Within rev-vdW-DF2 on r2SCAN+rVV10 geometries, the reaction Si-C + H2S → Si-SH + H-C of one molecule with one Si-C bond in a-SiOCN (11 at.% H, Si$_{40}$O$_{40}$N$_{18}$C$_{10}$H$_{14}$ supercell) (lowest found in a search over such bonds) (remark: barely checked against measurements; the glass is a bond-switching model; probably about 0.2 eV too low, to judge by coupled cluster on molecules; includes a lasting rearrangement of the glass) is found to have a transition-state energy (relative to the free gas and the empty glass) of 1.32 eV. Within r2SCAN+rVV10, the reaction Si-O + H2 → Si-H + H-O of one molecule with one Si-O bond in Al$_{2}$SiO$_{5}$ (amorphous) (at one 1.61 Å bond picked as typical, with the attacked Si bonded to 4 O, and the leaving O to 2 Si at an angle of 144° to the bond) (remark: barely checked against measurements; a learned potential made the glass; other bonds change too; probably about 0.2 eV too low, to judge by coupled cluster on molecules; the search is unsure in glasses with a metal) is found to have a transition-state energy (relative to the free gas and the empty glass) of 2.66 eV and an activation barrier (from the molecule's lowest state beside the bond) of 2.80 eV. The reaction Si-Si + CH3OH → Si-OCH3 + H-Si of one molecule with one Si-Si bond in amorphous SiC:H with a hydrogen content of 42 at.% (simulation cell Si$_{40}$C$_{44}$H$_{60}$) (at one 2.47 Å bond picked as typical, with the attacked Si bonded to 3 C and 1 Si, and the leaving Si to 3 C and 1 Si at angles of 101°, 110° and 119° to the bond) was studied in r2SCAN+rVV10 (remark: barely checked against measurements; the glass is a bond-switching model; probably about 0.2 eV too low, to judge by coupled cluster on molecules), where its transition-state energy (relative to the free gas and the empty glass) equals 2.75 eV and its activation barrier (from the molecule's lowest state beside the bond) equals 0.80 eV. Within HSE06-D3(BJ)//r2SCAN+rVV10 with a CCSD(T) cluster correction, the etch step (*N)2(*NH)Si(OH) + HF(g) + NH3(g) → (*N)(*NH)SiF(OH) + *NH + NH3(g) (HF breaking the Si-N back bond (to *N), with NH3 as the proton's relay) on β-Si$_{3}$N$_{4}$(0001) with OH and NH coverages of 6.0 and 6.0 nm⁻² (1.50 nm² cell) (remark: r2SCAN+rVV10 missed its lab check on barriers; a higher saddle may lie on the way; the saddle covers only a later part of the step; the surface is metastable, as it has a lower form) is found to have a transition-state energy (relative to the separated reactants) of 0.35 eV. The reaction Si-Si + HCl → Si-Cl + H-Si of one molecule with one Si-Si bond in glassy SiO_x at x = 1.75 (Si$_{40}$O$_{70}$ structural model) (mean over 3 typical bonds) was studied in r2SCAN on r2SCAN+rVV10 geometries (remark: barely checked against measurements; the glass is a bond-switching model; probably about 0.2 eV too low, to judge by coupled cluster on molecules; many such bonds gave no path), where its transition-state energy (relative to the free gas and the empty glass) equals 1.76 eV and its activation barrier (from the molecule's lowest state beside the bond) equals 1.74 eV. Within r2SCAN on r2SCAN+rVV10 geometries, the reaction Ge-Se + H2S → Ge-SH + H-Se of one molecule with one Ge-Se bond in amorphous GeSe2 (lowest found in a search over such bonds) (remark: barely checked against measurements; a learned potential made the glass; probably about 0.2 eV too low, to judge by coupled cluster on molecules; the attacked bond doesn't fully break) is found to have a transition-state energy (relative to the free gas and the empty glass) of 0.70 eV. The etch step *SnF2 + HCl(g) → *SnF2-Cl + H (on 1 O) (HCl splitting its H-Cl bond) on fluorinated tetragonal (rutile) SnO$_{2}$(110) with surface densities of 4.7 nm⁻² terminal F and 4.7 nm⁻² bridging F (at a site with one Sn that starts bonded to O at 2.02, O at 2.02, O at 2.03, O at 2.03, F at 2.08 and F at 2.08 Å, 1.29 nm² cell) was studied in rev-vdW-DF2//r2SCAN+rVV10 (remark: not checked against measurements; sensitive to the slab's thickness), where its transition-state energy (relative to the separated reactants) equals 1.05 eV and its reverse barrier equals 0.02 eV. The reaction Al-O + HBr → Al-Br + H-O of one molecule with one Al-O bond in Al$_{3}$O$_{3}$N (amorphous) (at one 1.76 Å bond picked as typical, with the attacked Al bonded to 2 O and 2 N, and the leaving O to 3 Al at angles of 93° and 137° to the bond) was studied in rev-vdW-DF2 on r2SCAN+rVV10 geometries (remark: barely checked against measurements; a learned potential made the glass; other bonds change too; probably about 0.2 eV too low, to judge by coupled cluster on molecules; the search is unsure in glasses with a metal; the attacked bond doesn't fully break), where its transition-state energy (relative to the free gas and the empty glass) equals 4.63 eV and its activation barrier (from the molecule's lowest state beside the bond) equals 0.19 eV. Within rev-vdW-DF2//r2SCAN+rVV10, the reaction O-La(iPrCp)2* + O3 → O-La(iPrCp)(iPrCpO3)* (oxidant's insertion; following O-H* + La(iPrCp)3 → O-La(iPrCp)2* + iPrCpH; the grafted La is bonded to two O and two OH of the surface) on hydroxylated α-cristobalite SiO$_{2}$(101) with 4.9 single silanols per nm² (1.63 nm² cell) (remark: not checked against measurements; a barrierless path may exist; a higher saddle may lie on the way; one determinant describes ozone poorly; the reference surface relaxed to a lower form) is found to have a transition-state energy (relative to the separated reactants) of 0.00 eV. The reaction W(CO)6 → W(CO)5* + CO (neutral ligand's displacement) on hydroxylated monoclinic HfO$_{2}$($\bar{1}$11) with 2.3 terminal and 2.3 bridging OH/nm² (1.31 nm² cell) was studied in r2SCAN+rVV10 (remark: not checked against measurements; the barrier may be largely the molecule's release from another site), where its transition-state energy (relative to the separated reactants) equals 0.40 eV and its reverse barrier (from the adsorbed products) equals 0.90 eV. The reaction NH2(g) + H* → NH3(g) (abstraction by a radical) at a surface Si atom on H-terminated 2×1 surface of 3C-SiC(001) (1.52 nm² cell) was studied in RPBE//r2SCAN+rVV10 (remark: r2SCAN+rVV10 missed its lab check on barriers; a higher saddle may lie on the way), where its transition-state energy (relative to the separated reactants) equals 0.06 eV and its reverse barrier (from the adsorbed products) equals 1.25 eV. Within rev-vdW-DF2 on r2SCAN+rVV10 geometries, the reaction Ge-O + CH3OH → Ge-OCH3 + H-O of one molecule with one Ge-O bond in GeO$_{2}$ (amorphous) (at one 1.76 Å bond picked as typical, with the attacked Ge bonded to 4 O, and the leaving O to 2 Ge at an angle of 116° to the bond) (remark: barely checked against measurements; a learned potential made the glass; probably about 0.2 eV too low, to judge by coupled cluster on molecules; the highest of 2 saddles; a higher saddle may lie on the way) is found to have a transition-state energy (relative to the free gas and the empty glass) of 0.98 eV and an activation barrier (from the molecule's lowest state beside the bond) of 0.82 eV.